Simulation summary

Task: estimate the r²SCAN+U result for BaEuSiS4 in P2_1/m.
Answer: magnetic ordering (Curie) temperature 2.0 K, mean-field estimate of the ordering temperature 3.9 K, Curie–Weiss θ 3.9 K, bandwidth of the spin-wave dispersion 0.53 meV, spin-wave exchange stiffness D 0.69 meV Å² and exchange stiffness coefficient 0.01 pJ/m

Q: What does r2SCAN give for Sr3Ir2O9 (strontium iridium oxide) in R-3c?
A: The fastest spin-wave speed is 22 km s⁻¹.

Task: estimate the r2SCAN result for the 193Ir Mössbauer parameters of Th-Ir-In compound ThIrIn5 in P4/mmm.
Answer: Ir quadrupole splitting 0.22 mm/s, iridium electric field gradient (Vzz) 1.43 ×10²¹ V/m² and asymmetry parameter of the electric field gradient at Ir 0.00

Q: What does r²SCAN with HSE06 band edges give for lanthanum on the barium site (La_Ba) in BaZrN2 (barium zirconium nitride) in P4/nmm (remark: further charges may be stable)?
A: The (+1/0) donor level above the valence band is 2.06 eV.

Task: estimate the HSE06 result for La3NiWO6S3 in P63/m.
Answer: calculated bandgap 0.6 eV

Task: estimate the r²SCAN + SOC result for n-type conduction in Ir-Ga compound IrGa2 in Cmcm (remark: The undoped crystal's own electrons and holes change the coefficient by 10 μV/K or more up to 10²¹ per cm³ at 300 K, up to 10²¹ at 600 K and up to 10²¹ at 900 K, and the second set's often at heavier doping and lower temperature too. Those values, of which some even have their sign reversed, hang on the overlap, and on giving electrons and holes the same relaxation time. HSE06 gives these bands no gap).
Answer: Seebeck coefficient α for a doping density of 1e+21/cm³ at 300 K 2 uV/K

Q: What does r²SCAN with HSE06 band edges give for antisite tungsten on the yttrium sublattice (W_Y) in Y6WO12 (yttrium tungsten oxide) in R-3 (in the growth regime where the defect forms most readily)?
A: The energy of formation for net charge +3 with the electron chemical potential at the VBM is -8.37 eV, the energy of formation for net charge +2 with the electron chemical potential at the VBM is -5.00 eV, the energy of formation for net charge +1 with the electron chemical potential at the VBM is -1.52 eV, the energy of formation for net charge 0 with the electron chemical potential at the VBM is 2.40 eV and the energy of formation for net charge -1 with the electron chemical potential at the VBM is 7.36 eV.

Task: estimate the r²SCAN + SOC result for LaTeCl in P4/nmm (remark: The undoped crystal's own electrons and holes change the coefficient by 10 μV/K or more up to 10¹⁹ per cm³ at 900 K, and the second set's often at heavier doping and lower temperature too. Those values hang on the gap, and on giving electrons and holes the same relaxation time. r2SCAN usually makes a gap too narrow. HSE06 gives these bands a gap of 0.89 eV).
Answer: Seebeck tensor component Saa at 300 K without doping -480 uV/K and undoped c-axis Seebeck coefficient at 300 K 226 uV/K

Task: estimate the r2SCAN result for Zr6BCl14 in Cmce.
Answer: net magnetic moment μ 0.0 μB per atom

Q: What does PBE0 give for Ca on La's site next to interstitial H in rhombohedral LaAlO3 in R-3c?
A: The pairing energy (positive means attraction) for (Ca_La–H_i)^{•} from Ca_La^{×} + H_i^{•} is 0.38 eV, the pairing energy (positive means attraction) for (Ca_La–H_i)^{×} from Ca_La′ + H_i^{•} is 0.46 eV and the pairing energy (positive means attraction) for (Ca_La–H_i)′′ from Ca_La′ + H_i′ is -0.08 eV.

Task: estimate the r²SCAN + SOC result for Zr2MnRu5B2 (zirconium manganese ruthenium boride) in P4/mbm.
Answer: magnetocrystalline anisotropy constant -0.091 MJ/m³ and magnetocrystalline anisotropy energy -0.075 meV per magnetic atom

Q: What does r2SCAN give for the Co-Pt compound Co5Pt4 in I4/mmm?
A: The minimum Drude plasma frequency over polarization directions is 5.55 eV and the ħω of the lowest plasmon is 23.46 eV.

Q: What does r2SCAN give for Sr2Ni3N2 (strontium nickel nitride) in Cmce?
A: The ΔE_hull is 22 meV per atom.

Task: estimate the r²SCAN + SOC result for Mn2Ge (manganese germanide) in P6_3/mmc.
Answer: magnetocrystalline anisotropy constant 0.67 MJ/m³

Task: estimate the HSE06 result for Na2CoMn2S6 (sodium cobalt manganese sulfide) in C2/m.
Answer: calculated bandgap 0.2 eV

Q: What does r²SCAN + SOC give for brackebuschite (Pb2MnV2O8(OH))?
A: The Mn orbital magnetic moment (spin quantization axis along [1 0 0.31]) is -0.016 μB and the orbital moment μL of Mn for b-axis magnetisation is -0.011 μB.

Task: estimate the r2SCAN result for a neutral copper vacancy (V_Cu) in Sr2Cu2CoO2S2 in I4/mmm (in the copper-rich limit).
Answer: unrelaxed defect formation energy 0.20 eV

Q: What does r2SCAN give for CaCu5-type LaCo5?
A: The unscreened plasma frequency is 4.04 eV, the root-mean-square Fermi velocity is 3.45 ×10⁵ m/s, the interconnect figure of merit ρλ is 12.5 ×10⁻¹⁶ Ω m², the ωp,min is 3.80 eV, the maximum plasma energy ħω_p is 4.48 eV and the resistivity–mean free path product along the best axis is 11.5 ×10⁻¹⁶ Ω m².

Task: estimate the r²SCAN + SOC result for CsCa2Cr2H11 in I4/mmm.
Answer: magnetocrystalline anisotropy constant -0.034 MJ/m³ and magnetocrystalline anisotropy energy -0.022 meV per magnetic atom

Task: estimate the r²SCAN + SOC result for Sc6FeTe2 (scandium iron telluride) in P-62m.
Answer: orbital moment μL of Fe for spins parallel to the c axis 0.048 μB and m_orb(Fe) for M ∥ a 0.042 μB

Q: What does r²SCAN+rVV10 give for Cu2VS4 in P-42m?
A: The net magnetic moment μ is 0.0 μB per atom.

Task: estimate the r²SCAN + SOC result for ordered MnAs0.5P0.5 in Pmmn.
Answer: m_orb(Mn) for M ∥ a 0.014 μB, m_orb(As) for M ∥ a 0.009 μB, orbital moment μL of Mn for spins parallel to the c axis 0.019 μB and orbital moment μL of As for spins parallel to the c axis 0.006 μB

Task: estimate the r2SCAN result for the 193Ir Mössbauer parameters of Cr-Rh-Ir compound CrRh6Ir in P4/mmm.
Answer: Ir quadrupole splitting 0.67 mm/s, iridium electric field gradient (Vzz) 4.33 ×10²¹ V/m² and asymmetry parameter of the electric field gradient at Ir 0.10

Q: What does r²SCAN + SOC give for the Co-Pt compound CoPt in C2/m?
A: The Co orbital magnetic moment (spin quantization axis along [−0.85 0 1]) is 0.080 μB, the Pt orbital magnetic moment (spin quantization axis along [−0.85 0 1]) is 0.083 μB, the Co orbital magnetic moment (spin quantization axis along [0.38 0 1]) is 0.080 μB and the Pt orbital magnetic moment (spin quantization axis along [0.38 0 1]) is 0.100 μB.

Q: What does r2SCAN give for Na3MoO3F3 in R3?
A: The root-mean-square displacement of fluorine along the c axis at 298 K is 0.114 angstrom and the rms thermal displacement of F atoms normal to the c axis at 298 K is 0.115 angstrom.

Task: estimate the r²SCAN with HSE06 band edges result for gadolinium on the barium site (Gd_Ba) in Ba2MgGa2P4 (barium magnesium gallium phosphide) in C2/m (in the growth regime where the defect forms most readily).
Answer: midgap formation energy 1.22 eV

Q: What does r2SCAN give for a nitrogen vacancy (V_N) in Si42.86N57.14 glass (at.%) (average over sites, Fermi level at the valence band maximum, referenced to the N2 molecule) (remark: the same calculation in HSE06 failed its lab check in oxides; a learned potential made the glass; a lower structure may be missing)?
A: The E_f (q = +2) is 1.87 eV, the E_f (q = +1) is 1.50 eV, the E_f (q = 0) is 3.19 eV and the E_f (q = -1) is 5.19 eV.

Task: estimate the r2SCAN result for the Ni-Ir-Ga compound NiIr2Ga3 in P4/mmm.
Answer: iridium electric field gradient (Vzz) 5.73 ×10²¹ V/m² and asymmetry parameter of the electric field gradient at Ir 0.00

Q: What does r²SCAN+rVV10 give for the 189Os Mössbauer spectrum of KOsP in P4/nmm?
A: The Os quadrupole interaction eQV_zz is 17.69 mm/s, the osmium electric field gradient (Vzz) is 24.8 ×10²¹ V/m² and the asymmetry parameter of the electric field gradient at Os is 0.00.

Task: estimate the r2SCAN result for the La-Pt-In compound LaPtIn6 in P4/mmm.
Answer: platinum electric field gradient (Vzz) 4.68 ×10²¹ V/m² and asymmetry parameter of the electric field gradient at Pt 0.00

Q: What does r²SCAN+rVV10 give for Ba5P3 (barium phosphide) in P6_3/mcm?
A: The Ba 5p orbital occupancy per atom is 6.0, the band center ε_5p − E_VBM of occupied Ba states is -13.85 eV, the P 3p orbital occupancy per atom is 4.9 and the band center ε_3p − E_VBM of occupied P states is -1.63 eV.

Task: estimate the r2SCAN result for the 193Ir Mössbauer parameters of K2IrCl5·H2O in Pnma.
Answer: Ir quadrupole splitting -0.50 mm/s, iridium electric field gradient (Vzz) -2.84 ×10²¹ V/m² and asymmetry parameter of the electric field gradient at Ir 0.94